Calculated properties

When tetrakis(dimethylamido)hafnium adsorbed on a full inhibitor layer of methanesulfonic acid (bound by MeSO3H → CH3SO3* + ½ H2; 5.7 per nm²) on clean Ru(0001) (1.57 nm² cell) is calculated with r²SCAN+rVV10 (remark: not checked against measurements), the molecular adsorption energy (negative if bound) is -0.71 eV.

When MoCl5 adsorbed on a full inhibitor layer of acetic acid (bound by AcOH + OH* → C2H3O2* + H2O; 0.7 per nm²) on SiOCH model surface of methylated a-SiO2 (2.8 Si-CH3/nm², 1.4 OH/nm²) (1.45 nm² cell) is calculated with r²SCAN+rVV10 (remark: not checked against measurements; one patch of a glass that a learned potential made; the slab may have a lower form), the molecular adsorption energy (negative if bound) is -0.50 eV.

We ran optB88-vdW//r²SCAN+rVV10 on dicarbonyl(methylcyclopentadienyl)(nitrosyl)molybdenum adsorbed on a full inhibitor layer of bis(dimethylamino)dimethylsilane (bound by SiMe2(NMe2)2 → SiC4H12N* + C2H6N*; 1.1 per nm²) on TiN (100), bare (1.78 nm² cell) (remark: not checked against measurements; it binds more strongly between the inhibitors) and found that its molecular adsorption energy (negative if bound) is -1.37 eV.

When (cyclopentadienyl)tris(dimethylamido)hafnium adsorbed on a full inhibitor layer of 3-hexyne (bound by hexyne → C6H9* + ½ H2; 3.4 per nm²) on clean W(110) (1.48 nm² cell) is calculated with rev-vdW-DF2//r²SCAN+rVV10 (remark: not checked against measurements), the molecular adsorption energy (negative if bound) is -0.71 eV.